Calculated properties

Q: What does r2SCAN+U shifted to the HSE06 gap give for Ba3Cr2O6 (space group R-3c)?
A: The ordinary index n_o at 589 nm (E ⊥ c) is 2.07 and the refractive index n_c at 589 nm is 2.18.

Task: estimate the r2SCAN shifted to the HSE06 gap result for trigonal ScInTeO6 (space group #163).
Answer: ordinary index n_o at 589 nm (E ⊥ c) 2.03 and refractive index n_c at 589 nm 1.94

Q: What does r2SCAN shifted to the HSE06 gap give for Ba2AmZrO6 (space group P4/mmm)?
A: The ordinary index n_o at 589 nm (E ⊥ c) is 2.09 and the refractive index n_c at 589 nm is 2.11.

Task: estimate the r2SCAN shifted to the HSE06 gap result for rhombohedral Ca3Ta4O12F2 (space group #166).
Answer: ordinary index n_o at 589 nm (E ⊥ c) 2.02 and refractive index n_c at 589 nm 1.96

Task: estimate the r2SCAN shifted to the HSE06 gap result for monoclinic Li2Ga7 (space group #8).
Answer: principal refractive index at 589 nm (axis inclined 17° to c) 5.68, refractive index n_b at 589 nm 5.76 and index of refraction at 589 nm along a principal axis tilted 42° from a 6.07

Task: estimate the r2SCAN+rVV10 shifted to the HSE06 gap result for monoclinic KGdMgS3 (space group #11).
Answer: principal refractive index at 589 nm (axis inclined 34° to c) 2.05, index of refraction at 589 nm along a principal axis tilted 49° from a 2.16 and refractive index n_b at 589 nm 2.18

Task: estimate the r2SCAN+rVV10 shifted to the HSE06 gap result for hexagonal Cs2Rb3AuP2 (space group #194).
Answer: ordinary index n_o at 589 nm (E ⊥ c) 2.47 and refractive index n_c at 589 nm 2.83

Task: estimate the r2SCAN+rVV10 shifted to the HSE06 gap result for SnO (space group Cmce).
Answer: refractive index along the a axis at 589 nm 3.14, refractive index n_b at 589 nm 2.98 and refractive index n_c at 589 nm 2.65
When SnO (P4/nmm) is measured, the refractive index is 2.78 (at 589 nm).

Q: What does r2SCAN+U shifted to the HSE06 gap give for triclinic RaCo(SO4)2 (space group #2)?
A: The index of refraction at 589 nm along a principal axis tilted 27° from a is 1.64, the 589 nm refractive index along an indicatrix axis inclined at 42° to b is 1.65 and the principal refractive index at 589 nm (axis inclined 26° to c) is 1.67.

Task: estimate the r2SCAN shifted to the HSE06 gap result for monoclinic yttrium metaphosphate (YP3O9) (space group #9).
Answer: refractive index n_b at 589 nm 1.55, refractive index (589 nm, nearly ⊥ ab plane) 1.56 and index of refraction at 589 nm along a principal axis tilted 5° from a 1.57

Q: What does r2SCAN+rVV10 shifted to the HSE06 gap give for monoclinic K3IrCl7 (space group #8)?
A: The index of refraction at 589 nm along a principal axis tilted 27° from a is 1.68, the refractive index n_b at 589 nm is 1.68 and the principal refractive index at 589 nm (axis inclined 43° to c) is 2.81.

Task: estimate the r2SCAN+rVV10 shifted to the HSE06 gap result for C5H6N2O2 (space group Ibam).
Answer: refractive index along the a axis at 589 nm 1.81, refractive index n_b at 589 nm 2.03 and refractive index n_c at 589 nm 1.51

Q: What does r2SCAN shifted to the HSE06 gap give for monoclinic silver antimonate (AgSbO3) (space group #12)?
A: The index of refraction at 589 nm along a principal axis tilted 44° from a is 2.05, the refractive index n_b at 589 nm is 2.06 and the principal refractive index at 589 nm (axis inclined 20° to c) is 2.08.

Q: What does r2SCAN+rVV10 shifted to the HSE06 gap give for monoclinic Ba3GeSe4 (space group #6)?
A: The index of refraction at 589 nm along a principal axis tilted 19° from a is 2.49, the principal refractive index at 589 nm (axis inclined 25° to c) is 2.73 and the refractive index n_b at 589 nm is 3.57.

Q: What does r2SCAN+rVV10 shifted to the HSE06 gap give for monoclinic C10H12N2 (space group #9)?
A: The index of refraction at 589 nm along a principal axis tilted 24° from a is 1.72, the refractive index n_b at 589 nm is 1.82 and the principal refractive index at 589 nm (axis inclined 19° to c) is 1.92.

Task: estimate the r2SCAN shifted to the HSE06 gap result for monoclinic strontium gallate (SrGa2O4) (space group #14).
Answer: index of refraction at 589 nm along a principal axis tilted 13° from a 1.74, refractive index n_b at 589 nm 1.77 and principal refractive index at 589 nm (axis inclined 17° to c) 1.78

Q: What does r2SCAN+rVV10 shifted to the HSE06 gap give for monoclinic AsOBr (space group #5)?
A: The principal refractive index at 589 nm (axis inclined 43° to c) is 1.90, the refractive index n_b at 589 nm is 1.96 and the index of refraction at 589 nm along a principal axis tilted 27° from a is 2.40.

Task: estimate the r2SCAN+U shifted to the HSE06 gap result for triclinic CuTi3Sn2(PO4)6 (space group #1).
Answer: 589 nm refractive index along an indicatrix axis inclined at 58° to b 1.80, 589 nm refractive index along an indicatrix axis inclined at 33° to b 1.81 and principal refractive index at 589 nm (axis inclined 21° to c) 1.83

Task: estimate the r2SCAN shifted to the HSE06 gap result for SrBiVO5 (space group P-1).
Answer: index of refraction at 589 nm along a principal axis tilted 27° from a 2.07, principal refractive index at 589 nm (axis inclined 33° to c) 2.10 and 589 nm refractive index along an indicatrix axis inclined at 36° to b 2.15

Task: estimate the r2SCAN shifted to the HSE06 gap result for monoclinic Rb2Tl3NpO6 (space group #12).
Answer: index of refraction at 589 nm along a principal axis tilted 7° from a 2.18, refractive index n_b at 589 nm 2.21 and refractive index (589 nm, nearly ⊥ ab plane) 2.27

Q: What does r2SCAN+U shifted to the HSE06 gap give for monoclinic BaCoTeO5 (space group #15)?
A: The principal refractive index at 589 nm (axis inclined 21° to c) is 1.93, the index of refraction at 589 nm along a principal axis tilted 43° from a is 1.98 and the refractive index n_b at 589 nm is 2.00.

Q: What does r2SCAN+U shifted to the HSE06 gap give for monoclinic CaVP2O7 (space group #14)?
A: The refractive index (589 nm, nearly ⊥ ab plane) is 1.68, the index of refraction at 589 nm along a principal axis tilted 7° from a is 1.70 and the refractive index n_b at 589 nm is 1.71.

Task: estimate the r2SCAN shifted to the HSE06 gap result for Rb2PbW3O12 (space group R-3m).
Answer: ordinary index n_o at 589 nm (E ⊥ c) 2.24 and refractive index n_c at 589 nm 2.28

Q: What does r2SCAN+rVV10 shifted to the HSE06 gap give for triclinic C16H12N2O4PbS (space group #2)?
A: The index of refraction at 589 nm along a principal axis tilted 34° from a is 1.70, the principal refractive index at 589 nm (axis inclined 27° to c) is 2.03 and the 589 nm refractive index along an indicatrix axis inclined at 49° to b is 2.19.